Simulation summary

Mo13Cu3 in Amm2 (under +0.75% shear between [100] and [001]) was studied in r²SCAN, where its mean distance to the nearest neighbour equals 2.643 Å, its shortest distance from Mo to its first shell of neighbours equals 2.661 Å and its longest distance from Mo to its first shell of neighbours equals 3.177 Å. InZnY in P63/mmc was studied in HSE, where its density of states within about 0.2 eV of the Fermi level equals 0.319 states/eV per atom. AlGaFe6 in P4/mmm was studied in rMS-RPBEl, where its density of states within about 0.2 eV of the Fermi level equals 0.406 states/eV per atom, its spin polarisation near the Fermi level equals -52.96 % and its largest spin moment on one atom equals 2.422 μB. Measurements on GaNi2Fe (orthorhombic martensite) find a saturation moment per atom of 0.792 μB (5 K). GaNi2Fe in Fm-3m (UUDD spin arrangement) was studied in LDA (VWN), where its magnetic moment equals 0.00 μB per atom. Ta4Re in I4/m (at 15 GPa) was studied in WC, where its density of states within about 0.2 eV of the Fermi level equals 0.750 states/eV per atom. AuPdV2S4 in P312 was studied in GGA-PBEsol, where its volume equals 15.8 Å³ per atom. CuFeHf2 in P4/mmm was studied in AM05, where its volume equals 15.6 Å³ per atom. NbTi7S8 in P-6m2 was studied in GFN1-xTB (tight binding), where its volume equals 14.8 Å³ per atom. ZrSn3S7Te in P3m1 (+1.6% uniaxial strain along [1-100], other dimensions held) was studied in LDA, where its density of states within about 0.4 eV of the Fermi level equals 0.161 states/eV per atom. Pb3MgTeS2Se in P1 (P = 1.5 GPa) was studied in GGA-PBEsol, where its volume equals 25.6 Å³ per atom. Within r²SCAN, Zn4InPbSi2As8 in Amm2 (+1% uniaxial strain along [010]) is found to have a volume of 23.6 Å³ per atom. Al2Pt2Ce in P4/nmm was studied in GGA-PBEsol (remark: doubtful), where its density of states within about 0.2 eV of the Fermi level equals 1.373 states/eV per atom. Within WC, Zn2CdMg2Se5 in I-4m2 is found to have a hole mass (harmonic mean over directions) of 0.697 m_e, a shear modulus (Hill average) of 17.11 GPa, a Young's modulus (Hill average) of 46.72 GPa, an elastic constant C11 of 88.98 GPa and an elastic constant C12 of 35.25 GPa. LaAlP2O6 in R-3m (at 15 GPa) was studied in r²SCAN (remark: doubtful), where its hole mass (harmonic mean over directions) equals 2.773 m_e. TaHf2Cu6As6 in P-31m ((11-20) plane strained biaxially by +3%, remaining dimensions unchanged) was studied in optPBE-vdW, where its density of states within about 0.4 eV of the Fermi level equals 0.413 states/eV per atom, its energy relative to the unstrained cell equals 21.57 meV/atom and its mean in-plane stress, positive in tension equals 6.309 GPa. UNaO4 in R-3m was studied in HSE12s, where its density of states within about 0.2 eV of the Fermi level equals 0.159 states/eV per atom.